Computed values

r2SCAN gives the Cr₄CN₃(202̄1) surface in P6̄m2 a γ_surf of 2.08 J m⁻².
r2SCAN predicts that the (10-3) surface of monoclinic BaBiO3 in C2/m has a γ_surf of 0.62 J m⁻².
r2SCAN predicts that the (10-11) surface of Sc4Se3S in P-3m1 has a γ_surf of 0.94 J m⁻².
r2SCAN predicts that the NiCoFe₂(100) surface in P2/m has a γ_surf of 2.36 J m⁻².
r2SCAN+rVV10 gives the Ti₂In₃ScSe₁₀(101̄) surface in C2/m a γ_surf of 0.45 J m⁻².
r2SCAN+rVV10 gives the AcKS₂(100) surface in I4₁/amd a γ_surf of 0.46 J m⁻².
r2SCAN predicts that the IrThSb₃(110) surface in Pbcm has a γ_surf of 0.78 J m⁻².
r2SCAN+rVV10 gives the (010) surface of Mg3H4O in Cmcm a γ_surf of 0.63 J m⁻².
r2SCAN gives the MgSb₂Se₄(101) surface in Pnma a γ_surf of 0.21 J m⁻².
r2SCAN gives the Ga₁₂Zn₅O₂N₁₄(100) surface in Pm (remark: may be polar) a γ_surf of 1.66 J m⁻².
r2SCAN+rVV10 predicts that the (310) surface of CF4 in I-43m has a γ_surf of 0.05 J m⁻².
r2SCAN gives the AlCdAuLi₃As₃(111) surface in C222₁ (another termination) a γ_surf of 0.55 J m⁻².